Simulation summary

When tetragonal Sc2RuBi [P4/mmm, #123] is calculated with GGA-PBEsol (remark: doubtful), the average DOS within approximately ±0.2 eV of the Fermi level is 0.291 states/eV per atom and the mean magnitude of the group velocity on the Fermi surface is 6.439 10⁵ m/s. When a (100)-oriented surface of tetragonal K3NiO2 [P4_2/mnm, #136] (6.0 Å thick film) is calculated with r²SCAN, the net spin moment is 0.17 μB per atom. When a (110)-oriented surface of tetragonal TiPt2Al [P4/mmm, #123] (4.0 Å thick film) is calculated with r²SCAN, the surface formation energy is 1.86 J m-2. When neutral lanthanum on the ruthenium site in tetragonal La2RuAgC [P4/mmm, #123] (30-atom supercell, elemental reference states) is calculated with GGA-PBEsol, the defect formation enthalpy ΔHf is 3.09 eV. When the (010) surface of TiWB2 [Pmc21] (13.4 Å film) is calculated with MS-PBEl, the work function is 4.38 eV. When a neutral vacancy on the yttrium sublattice (site 2 of 2) in trigonal YScAlN3 [P3m1, #156] (48-atom simulation cell) is calculated with r²SCAN, the average outward breathing displacement of the defect's nearest neighbours is 0.124 Å and the maximum atomic displacement in the host lattice is 0.142 Å. We ran r²SCAN+SOC on Na substituting for Y (15-fold site) in Y5Si3 [P63/mcm] (1 in 20) and found that its ΔE_sub is 1.74 eV. We ran BLYP on a (010)-oriented surface of monoclinic Ni3Sb2As2 [P2_1/c, #14] (6.4 Å thick film) and found that its work function is 4.27 eV.